Calculated properties

| compound | symmetry | theory | remark | result |
|---|---|---|---|---|
| AlSb | P4₂/mnm | HSE06 with spin–orbit coupling | - | undoped carriers of each sign (600 K) 4e+14 per cm³; undoped carriers of each sign (900 K) 3.3e+16 per cm³ |
| SrMg₂BiSb | P3m1 | r²SCAN with spin–orbit coupling | The undoped crystal's own electrons and holes change the coefficient by 10 μV/K or more up to 10¹⁸ per cm³ at 900 K, and the second set's often at heavier doping and lower temperature too. Those values hang on the gap, and on giving electrons and holes the same relaxation time. r2SCAN usually makes a gap too narrow. HSE06 gives these bands a gap of 0.86 eV | undoped carriers of each sign (600 K) 2.3e+16 per cm³; undoped carriers of each sign (900 K) 5.9e+17 per cm³ |
| ordered HgTe₀.₈S₀.₂ | R3m | HSE06 with spin–orbit coupling | - | undoped carriers of each sign (300 K) 2.5e+18 per cm³; undoped carriers of each sign (600 K) 8.4e+18 per cm³; undoped carriers of each sign (900 K) 1.9e+19 per cm³ |
| Th3P4-type Th₃Sb₄ | - | HSE06 with spin–orbit coupling | - | undoped carriers of each sign (300 K) 3.7e+18 per cm³; undoped carriers of each sign (600 K) 2.1e+19 per cm³; undoped carriers of each sign (900 K) 5.5e+19 per cm³ |
| Sr₃Mg₂Cu₂Sb₄ | P-3m1 | r²SCAN with spin–orbit coupling | The undoped crystal's own electrons and holes change the coefficient by 10 μV/K or more up to 10¹⁸ per cm³ at 600 K and up to 10¹⁹ at 900 K, and the second set's often at heavier doping and lower temperature too. Those values hang on the gap, and on giving electrons and holes the same relaxation time. r2SCAN usually makes a gap too narrow. HSE06 gives these bands a gap of 0.60 eV | undoped carriers of each sign (300 K) 1.5e+16 per cm³; undoped carriers of each sign (600 K) 1.3e+18 per cm³; undoped carriers of each sign (900 K) 8.1e+18 per cm³ |
| Cu3Au-type Pd₃Sn | - | r²SCAN with spin–orbit coupling | The undoped crystal's own electrons and holes change the coefficient by 10 μV/K or more up to 10²¹ per cm³ at 300 K, up to 10²¹ at 600 K and up to 10²¹ at 900 K, and the second set's often at heavier doping and lower temperature too. Those values hang on the overlap, and on giving electrons and holes the same relaxation time | undoped carriers of each sign (300 K) 6.1e+20 per cm³; undoped carriers of each sign (600 K) 7e+20 per cm³; undoped carriers of each sign (900 K) 8.4e+20 per cm³ |
| BaAu2SnS4 | I222 | HSE06 with spin–orbit coupling | - | undoped carriers of each sign (900 K) 4.3e+15 per cm³ |
| wurtzite CdTe | P6₃mc | r²SCAN with spin–orbit coupling | The undoped crystal's own electrons and holes change the coefficient by 10 μV/K or more up to 10¹⁸ per cm³ at 900 K, and the second set's often at heavier doping and lower temperature too. Those values hang on the gap, and on giving electrons and holes the same relaxation time. r2SCAN usually makes a gap too narrow. HSE06 gives these bands a gap of 1.32 eV | undoped carriers of each sign (600 K) 6e+14 per cm³; undoped carriers of each sign (900 K) 3.2e+16 per cm³ |
| Sb₈Te₉ | R-3m | HSE06 with spin–orbit coupling | - | undoped carriers of each sign (300 K) 8.6e+18 per cm³; undoped carriers of each sign (600 K) 2.3e+19 per cm³; undoped carriers of each sign (900 K) 4.5e+19 per cm³ |
| Sr₃Ca₃As₄P₂ | P-62m | r²SCAN with spin–orbit coupling | The undoped crystal's own electrons and holes change the coefficient by 10 μV/K or more up to 10¹⁹ per cm³ at 600 K and up to 10²⁰ at 900 K, and the second set's often at heavier doping and lower temperature too. Those values, of which some even have their sign reversed, hang on the gap, and on giving electrons and holes the same relaxation time. r2SCAN usually makes a gap too narrow. HSE06 gives these bands a gap of 0.65 eV | undoped carriers of each sign (300 K) 1.3e+16 per cm³; undoped carriers of each sign (600 K) 1.3e+18 per cm³; undoped carriers of each sign (900 K) 8.5e+18 per cm³ |
| VP2 | C2/m | r²SCAN with spin–orbit coupling | The undoped crystal's own electrons and holes change the coefficient by 10 μV/K or more up to 10²¹ per cm³ at 300 K, up to 10²¹ at 600 K and up to 10²¹ at 900 K, and the second set's often at heavier doping and lower temperature too. Those values, of which some even have their sign reversed, hang on the overlap, and on giving electrons and holes the same relaxation time. r2SCAN can close a real gap. HSE06 gives these bands no gap | undoped carriers of each sign (300 K) 2.4e+20 per cm³; undoped carriers of each sign (600 K) 3.6e+20 per cm³; undoped carriers of each sign (900 K) 5.5e+20 per cm³ |
| Cu3VTeS3 | R3m | HSE06 with spin–orbit coupling | - | undoped carriers of each sign (900 K) 1.9e+16 per cm³ |
| Y₄Te₂SeS₄ | C2/m | r²SCAN with spin–orbit coupling | - | undoped carriers of each sign (900 K) 1.9e+16 per cm³ |
| Cu₂ZnSnTeSe₃ | Cm | r²SCAN with spin–orbit coupling | The undoped crystal's own electrons and holes change the coefficient by 10 μV/K or more up to 10¹⁹ per cm³ at 300 K, up to 10²⁰ at 600 K and up to 10²⁰ at 900 K, and the second set's often at heavier doping and lower temperature too. Those values, of which some even have their sign reversed, hang on the overlap, and on giving electrons and holes the same relaxation time. r2SCAN can close a real gap. HSE06 gives these bands a gap of 0.48 eV | undoped carriers of each sign (300 K) 5.6e+18 per cm³; undoped carriers of each sign (600 K) 2e+19 per cm³; undoped carriers of each sign (900 K) 4.8e+19 per cm³ |
| Cu₂ZrSeS₂ | C2/m | r²SCAN with spin–orbit coupling | The undoped crystal's own electrons and holes change the coefficient by 10 μV/K or more up to 10¹⁸ per cm³ at 600 K and up to 10¹⁹ at 900 K, and the second set's often at heavier doping and lower temperature too. Those values hang on the gap, and on giving electrons and holes the same relaxation time. r2SCAN usually makes a gap too narrow. HSE06 gives these bands a gap of 1.23 eV | undoped carriers of each sign (600 K) 1.1e+17 per cm³; undoped carriers of each sign (900 K) 2.3e+18 per cm³ |
| HfS3 | Cmcm | HSE06 with spin–orbit coupling | - | undoped carriers of each sign (900 K) 1.9e+15 per cm³ |
| CuMg₂InS₄ | I-42m | r²SCAN with spin–orbit coupling | - | undoped carriers of each sign (900 K) 1.4e+16 per cm³ |
| Ba3Ag2Te4 | C2/m | r²SCAN with spin–orbit coupling | - | undoped carriers of each sign (900 K) 8.5e+15 per cm³ |
| TeSe₂ | P2₁ | HSE06 with spin–orbit coupling | - | undoped carriers of each sign (600 K) 3.3e+14 per cm³; undoped carriers of each sign (900 K) 4.5e+16 per cm³ |
| BeCdSn₂As₄ | I-4 | HSE06 with spin–orbit coupling | - | undoped carriers of each sign (600 K) 3.9e+15 per cm³; undoped carriers of each sign (900 K) 1.4e+17 per cm³ |
| PtSiSb | Pbca | HSE06 with spin–orbit coupling | - | undoped carriers of each sign (300 K) 9.9e+15 per cm³; undoped carriers of each sign (600 K) 1.6e+18 per cm³; undoped carriers of each sign (900 K) 1.2e+19 per cm³ |
| Ca₆Ge₂O | Fm-3m | r²SCAN with spin–orbit coupling | The undoped crystal's own electrons and holes change the coefficient by 10 μV/K or more up to 10¹⁹ per cm³ at 600 K and up to 10²⁰ at 900 K, and the second set's often at heavier doping and lower temperature too. Those values, of which some even have their sign reversed, hang on the gap, and on giving electrons and holes the same relaxation time. r2SCAN usually makes a gap too narrow. HSE06 gives these bands a gap of 0.79 eV | undoped carriers of each sign (300 K) 1.4e+15 per cm³; undoped carriers of each sign (600 K) 8.4e+17 per cm³; undoped carriers of each sign (900 K) 9.2e+18 per cm³ |
| BaZnPF | P4/nmm | HSE06 with spin–orbit coupling | - | undoped carriers of each sign (600 K) 5.6e+14 per cm³; undoped carriers of each sign (900 K) 4.9e+16 per cm³ |
| HgAs₂O₆ | P-31m | r²SCAN with spin–orbit coupling | - | undoped carriers of each sign (900 K) 1.6e+16 per cm³ |